Simulation summary

Task: estimate the r2SCAN result for Cu1 Ir1 (space group P63/mmc).
Answer: ΔHf 0.03 eV per atom